According to GLLB-SC, TiZr₂S₃Se₃ [P3m1, #156] has a hole effective mass (harmonic mean over directions) of 0.276 m₀.